HSE06 gives Sb incorporated on the Zn sublattice in Ba₂ZnO₂Cl₂ (C2/m, no. 12) (substitution level 1/6) a lattice constant a of 11.57 angstrom, a lattice parameter b of 4.192 angstrom, a lattice constant c of 8.139 angstrom, a mean dopant–neighbour distance over the 2 closest atoms of 1.946 angstrom and a relative change in volume per atom of 2.987 %.

HSE06 gives BaPd₂InAl (P4/nmm, no. 129) a theoretical E_gap of 0.00 eV.

LDA gives ZrPd₂Cu (I4/mmm, no. 139) a N(E) within ~0.2 eV of EF of 0.395 states/eV per atom and an average vF of 5.137 10⁵ m/s.

vdW-DF2 gives the Cs₂MnCl₆(110) surface (Fm3̄m, no. 225) (thickness t = 14.3 Å) a CBM depth below vacuum of 5.69 eV.

DSH gives a neutral Tl vacancy in Cs2TlCl5 (I4mm) (32-atom cell) (remark: doubtful) a theoretical widest gap in the density of states around EF of 3.149 eV.

r²SCAN predicts that N incorporated on the O sublattice (site 4 of 4) in Ba₃TaSn₂O₉ (P4/mmm, no. 123) (substitution level 1/18) has a lattice constant a of 4.128 angstrom, a lattice constant c of 12.52 angstrom, a mean dopant–neighbour distance over the 2 closest atoms of 2.013 angstrom and a relative change in volume per atom of -0.978 %.

rVV10 gives copper(I) telluride (Cmcm, no. 63) a cell volume per atom of 20.3 A^3/atom.

LDA gives the SrCa₂Te₃(001) surface (Immm, no. 71) (thickness t = 6.8 Å) a CBM depth below vacuum of 3.49 eV.

HSE06 predicts that Bi incorporated on the Te sublattice in Ga₂Se₂Te (I4₁md, no. 109) (substitution level 1/6) has a theoretical widest gap in the density of states around EF of 1.308 eV, a theoretical occupied-unoccupied gap of 1.308 eV, a total spin magnetic moment of the cell of 1 μB and a maximum local spin moment of 0.364 μB.

PBEsol predicts that the Sc₄PdIn₃(110) surface (P4/mmm, no. 123) (thickness t = 7.0 Å) has a work function Φ of 3.94 eV.

r²SCAN predicts that Al incorporated on the Ga sublattice (site 1 of 3) in La₂Pd₃InGa₄ (C222, no. 21) (substitution level 1/12) (remark: doubtful: it includes the strain energy of another functional's geometry) has a substitution energy E_sub of -0.11 eV.

r²SCAN gives the (100) surface of Nb8V2Mo (C2/m) (22.6 Å film) an average nearest-neighbour interatomic distance of 2.697 angstrom, a vertical distance between the film's topmost and bottommost nuclei of 21.31 angstrom and a minimum nearest-neighbour distance of 2.435 angstrom.

HSE06+D3(BJ) gives a freestanding sheet of InSbTe₃ (Pnma, no. 62) (layer count 4) an ionisation energy of 5.21 eV.

LDA predicts that a neutral vacancy on the S sublattice in a sheet of Ni₂SeS₃ (36-atom simulation cell) (remark: doubtful: the result may owe much to the strain of another method's geometry) has a theoretical widest gap in the density of states around EF of 0.340 eV and a theoretical occupied-unoccupied gap of 0.340 eV.

r²SCAN gives a freestanding sheet of Fe₂Ga₂S₅ (P6₃/mmc, no. 194) (layer count 1) (remark: not the ground state) a work function Φ of 4.16 eV.

MS-PBEl gives the (110) surface of NbW3 (Fm-3m) (4.5 Å film) (remark: doubtful: it includes the strain energy of another functional's geometry) a surface energy σ of 3.13 J/m².

PBEsol gives a (100) film of BaAl2S4 (about 8 Å thick (on the ordered crystal's own axes), with Te for the outermost S) a theoretical smallest direct gap of 2.533 eV.

r²SCAN gives Mn₆Co₅Ge (Cmmm, no. 65) a polycrystalline longitudinal sound velocity of 5.463 km/s, a S-wave velocity of the polycrystalline material of 3.548 km/s and a θD^el of 504.4 K.

r2SCAN+D3(BJ) predicts that Cl incorporated on the O sublattice (5-fold site) in perovskite lanthanum vanadite (Pnma, no. 62) (substitution level 1/24) (remark: not the ground state) has a total spin magnetic moment of the cell of 17 μB and a maximum local spin moment of 1.806 μB.

PBEsol gives a neutral vacancy on the As sublattice in SrRh₆GeAs₃ (P6̄m2, no. 187) (33-atom simulation cell) a N(E) within ~0.4 eV of EF of 0.480 states/eV per atom.

r2SCAN+SOC predicts that Mg₄La₂AuAg (Amm2, no. 38) has a N(E) within ~0.4 eV of EF of 0.594 states/eV per atom.

HSE06 predicts that the (11-20) surface of RuCo2Ni (R3m) (3.8 Å film) (remark: doubtful: the run may have ended in a false, metastable or unconverged electronic or spin state) has a work function Φ of 4.09 eV.

r2SCAN+D3(BJ) predicts that the Ca₂Mg₃Ir(101̄0) surface (P6₃/mmc, no. 194) (thickness t = 15.3 Å) has a N(E) within ~0.2 eV of EF of 0.610 states/eV per atom.

LDA gives the Ca₄IrPt(001) surface (C2/c, no. 15) (thickness t = 7.8 Å) (remark: doubtful: it includes the strain energy of another functional's geometry) a surface energy σ of 1.16 J/m².

r²SCAN gives Hf incorporated on the Sc sublattice (15-fold site) in Sc₂Ni₁₂P₇ (P6̄, no. 174) (substitution level 1/4) a substitution energy E_sub of 0.64 eV.

r2SCAN+SOC gives the (010) surface of Sr2AgGa (Amm2) (9.1 Å film) a work function Φ of 2.80 eV.

BEEF-vdW predicts that the AuCu3-type YbSn₃(111) surface (thickness t = 5.3 Å) (remark: doubtful) has a N(E) within ~0.2 eV of EF of 0.614 states/eV per atom.

r²SCAN gives a neutral vacancy on the Sr sublattice in SrAg₂SeTe (P3m1, no. 156) (relative to the pure elements, supercell of 30 atoms) a defect formation enthalpy ΔHf of 5.09 eV.

PBEsol predicts that the CdZn₂O₃(100) surface (I4̄m2, no. 119) (thickness t = 8.3 Å) has an ionisation energy of 5.73 eV.

PBEsol gives the MoPd₈(100) surface (I4/mmm, no. 139) (thickness t = 8.2 Å) a surface energy σ of 2.07 J/m².

CHGNet 0.3.0 (machine-learned potential) gives the (010) surface of Rb2NaMnO4 (P21/m) (8.9 Å film) a surface energy σ of 0.28 J/m².

PBEsol+DMFT predicts that Ni₄Cu (I4/mmm, no. 139) has a theoretical E_gap of 0.00 eV.